Zn$_3$GeN (Pm$\bar{3}$m) / hybrid DFT (HSE06) / lowest optical phonon at the zone centre (negative if imaginary) -63.38 cm⁻¹